Computed values

## amorphous InGaZnO4 of low density (5.53 g/cm³), O atom (neighbours Zn at 2.02 Å (which has 4 O), In at 2.15 Å (6 O), In at 2.24 Å (6 O), In at 2.31 Å (5 O); 3.21 Å from the defect) at an O vacancy (charge +1; the missing O was bonded to 2 In and 1 Zn; nearest metals In at 2.1 Å, In at 2.1 Å, Zn at 2.7 Å, Zn at 3.6 Å and Zn at 3.7 Å)
LAK on r2SCAN geometries results
remark: not checked against measurements; a learned potential made the glass; it may ionize in a larger cell; this form is never the stable one in HSE06
contact hyperfine parameter for O-17: -42.3 MHz
¹⁷O hyperfine principal value (smallest in magnitude): -36.0 MHz
¹⁷O HFC tensor principal value of intermediate magnitude: -36.0 MHz
principal value of A(¹⁷O) with the largest magnitude: -55.0 MHz